DFT results

CsDySb2Te5 [Pnma] / Boltzmann equation in r2SCAN+rVV10 / off-diagonal share of the phonon thermal conductivity at room temperature (r2SCAN including dispersion interactions) 27 % / r2SCAN Boltzmann-transport lattice thermal conductivity anisotropy (highest/lowest direction) at room temperature 3.39 / smallest eigenvalue of the κ_L tensor at room temperature (r2SCAN-BTE) 0.33 W/mK / mean fractional phonon linewidth ⟨Γ/ω⟩ at room temperature from vdW-corrected r²SCAN 3.6 % / average lattice thermal conductivity at room temperature from the Boltzmann transport equation with r2SCAN 0.69 W/mK
PbCdSiS4 [P212121] / Boltzmann equation in r2SCAN+rVV10 / off-diagonal share of the phonon thermal conductivity at room temperature (r2SCAN including dispersion interactions) 40 % / r2SCAN Boltzmann-transport lattice thermal conductivity anisotropy (highest/lowest direction) at room temperature 1.17 / smallest eigenvalue of the κ_L tensor at room temperature (r2SCAN-BTE) 0.47 W/mK / mean fractional phonon linewidth ⟨Γ/ω⟩ at room temperature from vdW-corrected r²SCAN 5.4 % / average lattice thermal conductivity at room temperature from the Boltzmann transport equation with r2SCAN 0.51 W/mK